DFT results

We ran r2SCAN meta-GGA on LiNi<sub>4</sub>Al<sub>3</sub> (#123) and found that its mean energy of a set of vacancies is 0.92 eV. When NdIr3Si2 (Imma) is calculated with r2SCAN meta-GGA, the mean energy of a set of vacancies is 1.88 eV. When Mg3In (R-3m) is calculated with r2SCAN meta-GGA, the mean energy of a set of vacancies is 0.69 eV. We ran r2SCAN meta-GGA on TiFeBe<sub>2</sub> (#225) and found that its mean energy of a set of vacancies is 0.88 eV. We ran r2SCAN meta-GGA on NiIr<sub>3</sub>Si<sub>2</sub> (#115) and found that its mean energy of a set of vacancies is 2.28 eV. We ran r2SCAN meta-GGA on Fe<sub>2</sub>Co<sub>5</sub>Al (#55) and found that its mean energy of a set of vacancies is 1.43 eV. We ran DFT (PBEsol) on LaNbSi (#129) and found that its mean energy of a set of vacancies is 2.61 eV. When Mn<sub>5</sub>Ir<sub>2</sub> (#12) is calculated with r2SCAN meta-GGA, the mean energy of a set of vacancies is 1.88 eV. We ran r2SCAN meta-GGA on V<sub>3</sub>Cr<sub>2</sub> (#139) and found that its mean energy of a set of vacancies is 2.60 eV. We ran r2SCAN meta-GGA on Zr<sub>2</sub>Ge (#140) and found that its mean energy of a set of vacancies is 3.17 eV. We ran r2SCAN+rVV10 on Ba2PdAl (R3m) and found that its mean energy of a set of vacancies is 0.91 eV. When BaZnBi<sub>2</sub> (#139) is calculated with r2SCAN+rVV10, the mean energy of a set of vacancies is 0.98 eV. When Co<sub>2</sub>Pd<sub>3</sub> (#166) is calculated with r2SCAN meta-GGA, the mean energy of a set of vacancies is 1.30 eV. When Ti<sub>3</sub>V<sub>2</sub>Si<sub>3</sub> (#193) is calculated with r2SCAN meta-GGA, the mean energy of a set of vacancies is 2.83 eV. When Ni<sub>2</sub>PtSi<sub>4</sub> (#166) is calculated with r2SCAN meta-GGA, the mean energy of a set of vacancies is 1.50 eV. When HgSnBi<sub>2</sub> (#59) is calculated with r2SCAN+rVV10, the mean energy of a set of vacancies is 0.66 eV.